First-principles data

PBEsol run on A15 Ta3Sn, 2 GPa finished: calculated energy band gap = 0.00 eV [experiment: Ta3Sn (A15, Pm-3n) at ambient pressure: band gap 0 eV (a metal, no gap)]
vdW-DF3-opt2 run on Mo4AlGeC2 [P-6m2] finished: atomic volume = 13.2 Å³/atom
CHGNet 0.3.0 (machine-learned potential) run on Cu2NiSn [P4/mmm] (remark: without LO-TO splitting) finished: ω_max(Γ) = 176 cm^-1
LDA run on BaBi2Sc2Se7 [R32] (remark: doubtful: it includes the strain energy of another functional's geometry) finished: E_form = -0.89 eV/atom
r2SCAN run on HfZr4N5 [I4/mmm], (110) biaxial strain, ε = +2.25% finished: lattice strain perpendicular to the (110) planes = -0.902 %
PBEsol run on In3P2As [I-4m2] finished: Debye temperature ΘD from the average sound velocity = 272.3 K
BEEF-vdW run on La2Rh2SiGeN2 [Imma] finished: calculated energy band gap = 0.00 eV
HSE06 run on MgHfPtZn [P-42m] finished: calculated energy band gap = 0.00 eV